crystal; symmetry; theory; result
rhombohedral calcium cadmium neptunium oxide Ca2CdNpO6; R3; r²SCAN+U; "electrons per atom (filled shells, O 2p) 4.9; band centre from the valence band top (filled shells, O 2p) -1.86 eV"
orthorhombic barium copper arsenide BaCuAs2; Cmcm; r2SCAN; "electrons per atom (filled shells, As 4p) 4.1; band centre from the Fermi level (filled shells, As 4p) -2.96 eV"